DFT results

reaction 5 Ti(N(CH3)2)2Cl2(g) + 11 Si2Cl6(g) → Ti5Si3(s) + 19 SiCl4(g) + 10 CH3NCH2(g) + 5 H2(g) by RPBE//rev-vdW-DF2 (remark: this method missed its lab check, putting depositions too far uphill) => electronic reaction energy ΔEr 13.83 eV, free energy of reaction, ΔGr, at 200 °C and a partial pressure of 1 bar for each gas 1.23 eV, free energy of reaction, ΔGr, at 300 °C and a partial pressure of 1 bar for each gas -0.93 eV, free energy of reaction, ΔGr, at 400 °C and a partial pressure of 1 bar for each gas -3.08 eV
c-boron phosphide, erbium incorporated on the boron sublattice by HSE06 hybrid DFT (remark: not converged with the cell's size) => zero-phonon line energy E_ZPL for capture of an electron by the defect with charge +1 1.67 eV, Franck-Condon shift dFC for capture of an electron by a center of charge +1 0.14 eV, mean phonon energy ħω for electron capture at q = +1 52 meV, lower limit of the Huang-Rhys parameter for electron capture at q = +1 2.7, classical barrier height Eb for radiationless electron capture at defect charge +1 4.11 eV, peak photon energy emitted if electron capture by the +1 charge state is radiative 1.53 eV